Computed values

Within r2SCAN+rVV10, a freestanding (101)-oriented HfO<sub>2</sub> thin film 8 cation layers thick, cut from the ferroelectric orthorhombic Pca2_1 phase (polar axis along c, under +1.5% biaxial strain, 1 OH⁻ adsorbed on the positive surface and 1 H⁺ on the negative surface per 37 Å² cell) (remark: not checked against measurements; the bare film is only metastable) is found to have a H<sub>2</sub>O adsorption energy per pair of charges placed on the faces, relative to the clean slab (negative if exothermic) of -3.156 eV. an isolated slab with 8 metal-atom layers built from bulk P42/nmc ZrO<sub>2</sub> in the (112) orientation (orientation given for a 3.6 × 3.6 × 5.2 Å bulk cell, each surface carrying 3 adsorbed HCl per 37 Å²) was studied in r2SCAN+rVV10 (remark: not checked against measurements; the bare film is only metastable; it may have no barrier to the lower form; only metastable), where its E<sub>ads</sub> per HCl on the clean slab (negative if exothermic) equals -1.781 eV. Within HSE06 on r2SCAN+rVV10 geometries, a freestanding (011)-oriented Hf<sub>0.5</sub>Zr<sub>0.5</sub>O<sub>2</sub> thin film 8 cation layers thick, cut from the ferroelectric orthorhombic Pca2_1 phase (c-axis polarization, plane-by-plane Hf/Zr alternation, 2 extra F⁻ on the + surface and as many F in place of O on the − surface per 37 Å² cell) (remark: not checked against measurements; includes the effect of the field from its faces' net charge; the bare film is only metastable; it may have no barrier to the lower form; only metastable) is found to have a ΔE per added surface charge pair vs. the bare slab (HF consumed, H<sub>2</sub>O released, ΔE < 0 is favorable) of -2.229 eV.